{"formula": "KGaC2O6", "sg": "R-3, No. 148", "xc": "HSE12s", "calculated smallest direct gap [eV]": 7.122}